{"compound": "K₂PbNb₂O₇", "space_group": "I4/mmm, tetragonal", "method": "DFT (r2SCAN)", "average QTAIM charge of K [e]": 0.85, "average QTAIM charge of Pb [e]": 1.46, "average QTAIM charge of Nb [e]": 2.85, "average QTAIM charge of O [e]": -1.27}
{"compound": "Ta6Nb", "space_group": "R-3", "method": "DFT (r2SCAN)", "mean atoms-in-molecules (AIM) basin volume for Ta [Å^3]": 18.2, "mean atoms-in-molecules (AIM) basin volume for Nb [Å^3]": 17.1}
{"compound": "CsSrNpBr₆", "space_group": "P3̄1c, trigonal", "method": "r2SCAN+U", "n(Cs 5p) per atom summed over filled states": 6.0, "barycentre of the filled part of the Cs 5p band referenced to the valence band edge E_v [eV]": -7.72, "n(Np 6d) per atom summed over filled states": 1.7, "n(Np 5f) per atom summed over filled states": 4.2, "barycentre of the filled part of the Np 5f band referenced to the valence band edge E_v [eV]": -0.30, "n(Br 4p) per atom summed over filled states": 5.6}
{"compound": "Rb₂NbCl₅F", "space_group": "I4mm, tetragonal", "method": "r2SCAN+rVV10", "shortest Nb–F bond length [Å]": 1.90, "shortest Nb–Cl bond length [Å]": 2.38, "shortest Rb–Cl bond length [Å]": 3.44}
{"compound": "bavsiite (BaVSi₂O₇)", "method": "r2SCAN+U", "net magnetization [Bohr magnetons per atom]": 0.00}
{"compound": "Ca2SnSe3", "space_group": "P-3m1", "method": "r2SCAN+rVV10 shifted to the HSE06 gap", "ordinary refractive index at 589 nm": 3.09, "refractive index n in the crystallographic c direction at λ = 589 nm": 3.11}
{"compound": "BiIr4S8", "space_group": "C2/m", "system": "193Ir Mössbauer spectrum", "method": "DFT (r2SCAN)", "mean IS (vs. metallic Ir) [mm/s]": -0.41}
{"compound": "SrCrIn₅", "space_group": "P4/mmm, tetragonal", "method": "DFT (r2SCAN)", "mean atomic volume [Å³ per atom]": 25.9}
{"compound": "C13H11ClCuN3", "space_group": "Cmc21", "method": "DFT (r2SCAN)", "r2SCAN band gap without spin-orbit coupling [eV]": 1.49}
{"compound": "La₅MgIn₆", "space_group": "Immm, orthorhombic", "method": "DFT (r2SCAN)", "elastic stiffness C11 [GPa]": 80.9, "elastic stiffness C12 [GPa]": 47.1, "elastic stiffness C13 [GPa]": 16.8, "elastic stiffness C22 [GPa]": 67.9, "elastic stiffness C23 [GPa]": 35.0, "elastic stiffness C33 [GPa]": 91.6}
{"compound": "LaScIr₄", "space_group": "F4̄3m, cubic", "method": "DFT (r2SCAN)", "interband ε_2 at 0.5 eV": 98, "interband ε_2 at 0.75 eV": 78, "interband ε_2 at 1 eV": 64, "interband ε_2 at 1.25 eV": 50, "interband ε_2 at 1.5 eV": 45, "interband ε_2 at 2 eV": 35}
{"compound": "Ba₂SrIn₂O₆", "space_group": "I4/mmm, tetragonal", "method": "DFT (r2SCAN)", "electron DOS effective mass [m0]": 0.38, "effective density of states in the conduction band at room temperature [cm⁻³]": 5.8e+18, "energy of the next conduction band above the lowest one [eV]": 1.82, "hole effective mass [m0]": 0.99, "density-of-states mass m_d* for holes [m0]": 2.0, "valence band effective density of states N_v at room temperature [cm⁻³]": 7.1e+19}
{"compound": "Ce₂OSe₂", "space_group": "Ibam, orthorhombic", "method": "DFT (r2SCAN)", "shortest Ce–O bond length [Å]": 2.36, "shortest Ce–Se bond length [Å]": 3.00}
{"compound": "AgNi₂S₄", "space_group": "Fd3̄m, cubic", "method": "DFT (r2SCAN)", "unscreened free-electron (Drude) plasma energy [eV]": 2.31, "lowest bulk plasmon energy [eV]": 20.25, "plasmonic quality factor −ε_1/ε_2 at 633 nm": 0.01, "solar-weighted absorptance of an optically thick sample [%]": 52, "T_vis of a 10 nm film [%]": 36, "average imaginary part of the interband relative permittivity (800–2500 nm)": 22}
{"compound": "Sc₂MgSn₃", "space_group": "C2/c, monoclinic", "method": "DFT (r2SCAN)", "unscreened free-electron (Drude) plasma energy [eV]": 2.89, "lowest principal unscreened plasma frequency [eV]": 2.55, "lowest bulk plasmon energy [eV]": 14.16, "solar-weighted absorptance of an optically thick sample [%]": 39, "T_vis of a 10 nm film [%]": 15, "width of the energy range where the principal components of Re ε differ in sign [eV]": 0.00}
{"compound": "Ti6MoIr5", "space_group": "Cmmm", "method": "DFT (r2SCAN)", "unscreened free-electron (Drude) plasma energy [eV]": 4.37, "lowest principal unscreened plasma frequency [eV]": 3.52, "lowest bulk plasmon energy [eV]": 11.70, "solar-weighted absorptance of an optically thick sample [%]": 42, "T_vis of a 10 nm film [%]": 12, "width of the energy range where the principal components of Re ε differ in sign [eV]": 0.00}
{"compound": "Y₃Ga₂", "space_group": "P4/mbm, tetragonal", "method": "DFT (r2SCAN)", "calculated band gap E_g [eV]": 0.00}
{"compound": "UZrRh₆", "space_group": "P4/mmm, tetragonal", "method": "DFT (r2SCAN)", "real dielectric function ε_1(633 nm)": -0.03, "imaginary part of the dielectric function at 633 nm": 22}
{"compound": "Ba₃P₂O", "space_group": "Pbam, orthorhombic", "method": "r2SCAN+rVV10", "E above hull [meV atom⁻¹]": 0.0, "E_coh [eV/atom]": 4.58, "density [g cm⁻³]": 5.10}
{"compound": "Na2NiH6", "space_group": "Fm-3m", "method": "hybrid DFT (HSE06)", "calculated band gap E_g [eV]": 4.11}
{"compound": "Ni₅PtZn₆", "space_group": "Cmmm, orthorhombic", "method": "DFT (r2SCAN)", "ρλ along the worst axis [×10⁻¹⁶ Ω m²]": 14.8}
{"compound": "PbBiBS₄", "space_group": "P2₁, monoclinic", "method": "r2SCAN+rVV10 shifted to the HSE06 gap", "index of refraction at 589 nm almost perpendicular to the ab-plane": 2.87, "refractive index at 589 nm in a direction 7° from the a axis": 3.03, "b-axis refractive index at 589 nm": 3.37}
{"compound": "CuSn₂SeS₃", "space_group": "R3̄m, rhombohedral", "method": "DFT (r2SCAN)", "reflectivity at 450 nm [%]": 29, "reflectivity at 550 nm [%]": 30, "reflectivity at 633 nm [%]": 29, "reflectivity at 650 nm [%]": 28}
{"compound": "K₂HgBr₂Cl₂", "space_group": "Pbam, orthorhombic", "method": "r2SCAN+rVV10", "mean atoms-in-molecules (AIM) basin volume for K [Å^3]": 20.7, "mean atoms-in-molecules (AIM) basin volume for Hg [Å^3]": 21.1, "mean atoms-in-molecules (AIM) basin volume for Br [Å^3]": 38.6, "mean atoms-in-molecules (AIM) basin volume for Cl [Å^3]": 32.1}
{"compound": "Hf4CuSi", "space_group": "P4/mcc", "method": "DFT (r2SCAN)", "L* value": 78, "a*": 0.00, "b* coordinate in CIELAB colour space": 6, "CIELAB chroma C*": 6}
{"compound": "Rh₂PdSi", "space_group": "P4/mmm, tetragonal", "method": "DFT (r2SCAN)", "average QTAIM charge of Rh [e]": -0.57, "average QTAIM charge of Pd [e]": -0.12, "average QTAIM charge of Si [e]": 1.26}
{"compound": "LuFe6Ge6", "space_group": "P6/mmm", "method": "DFT (r2SCAN)", "n(Lu 5d) per atom summed over filled states": 2.6, "E_F-referenced center of mass of the occupied Lu 5d partial DOS [eV]": -3.71, "n(Lu 4f) per atom summed over filled states": 14, "E_F-referenced center of mass of the occupied Lu 4f partial DOS [eV]": -4.97, "n(Fe 3d) per atom summed over filled states": 6.8, "E_F-referenced center of mass of the occupied Fe 3d partial DOS [eV]": -2.96}
{"compound": "ZrTiIr", "space_group": "Imma, orthorhombic", "method": "DFT (r2SCAN)", "bulk modulus B [GPa]": 185}
{"compound": "Ba₂Ag(BO₃)₂", "space_group": "C2/m, monoclinic", "method": "r2SCAN shifted to the HSE06 gap", "b-axis refractive index at 589 nm": 5.67, "refractive index at 589 nm in a direction 5° from the a axis": 1.80, "index of refraction at 589 nm almost perpendicular to the ab-plane": 2.00}
{"compound": "LiCuZrTe₃", "space_group": "C2/m, monoclinic", "method": "r2SCAN+rVV10", "mean atomic volume [Å³ per atom]": 26.1}
{"compound": "RbHgF₂", "space_group": "Pm, monoclinic", "method": "DFT (r2SCAN)", "electron effective mass at 19° from the normal to the bc plane [m0]": 0.58, "effective mass of electrons along the crystallographic b axis [m0]": 0.92, "m_e* at 19° from c [m0]": 1.9}
{"compound": "Cs₃K₃MgF₈", "space_group": "R3̄m, rhombohedral", "method": "r2SCAN shifted to the HSE06 gap", "long-wavelength index of refraction": 1.43, "high-frequency dielectric constant": 2.05, "index of refraction at 589 nm": 1.44, "long-wavelength birefringence": 0.002, "589 nm birefringence": 0.002, "reciprocal dispersive power": 85}